Simulation summary

aluminum nitride AlN, beryllium on the aluminum site adjacent to lithium on the aluminum site, charge -1, spin 1, about C1 symmetry, nucleus: Be with 4 N at 1.78 to 1.84 Å, part of the defect, 1.78 Å from the atom with the most spin by DFT-HSE06 -> ⁹Be isotropic hyperfine interaction constant a 2.10 MHz, dipolar hyperfine coupling constant T of ⁹Be (A∥ = a_iso + 2T) -0.53 MHz, e²qQ/h (⁹Be) 0.23 MHz, spin density integrated over the atom's Voronoi cell -0.006 electrons, spin-up minus spin-down s occupation in the atom's PAW sphere -0.003 electrons, p contribution to the site's PAW-sphere spin magnetisation -0.006 electrons
C (Fd-3m, #227), substitutional beryllium dopant adjacent to a substitutional magnesium dopant, charge +1, spin 1/2, about Cs symmetry, nucleus: Be with 6 C at 1.64 to 1.88 Å and 1 Mg at 1.91 Å, part of the defect, 3.51 Å from the atom with the most spin by DD-PBE0 on HSE06 geometries -> ⁹Be isotropic hyperfine interaction constant a 0.23 MHz, dipolar hyperfine coupling constant T of ⁹Be (A∥ = a_iso + 2T) 0.28 MHz, e²qQ/h (⁹Be) 1.67 MHz, spin density integrated over the atom's Voronoi cell 0.001 electrons